PET-OMAD-S (machine-learned potential) run on Pt₂Ir in P3̄m1 finished: C44 = 105.4 GPa, Voigt-Reuss-Hill Poisson ratio ν_VRH = 0.331, speed of sound (longitudinal, polycrystalline) = 4.479 km/s, polycrystalline transverse sound velocity = 2.251 km/s, Debye temperature from elastic constants = 306.8 K